According to PBEsol, the CsCl-type FeCo (110) surface (9.9 Å film) has a mean density of states in a window of roughly ±0.2 eV centred on EF of 0.655 states/eV per atom, a spin polarization P close to the Fermi level of -52.71 % and a largest local magnetic moment (spin contribution) of 2.826 μB.
In the lab, HfTiO4 (Pbcn) shows a density of 7.21 g/cm³. At the PBEsol level, hafnium titanate [P21212, #18] shows a lattice parameter along the a axis of 4.698 Å, a unit cell dimension b of 5.071 Å, a c-axis lattice parameter of 5.616 Å, a density of 7.206 g/cc, a mean nearest-neighbour distance of 1.954 Å and a shortest interatomic distance of 1.893 Å.